{"formula": "Pd9In2Sb", "sg": "P4/mmm", "xc": "r2SCAN meta-GGA", "real part of the dielectric constant at a wavelength of 633 nm": -9.0, "ε2 at 633 nm": 28}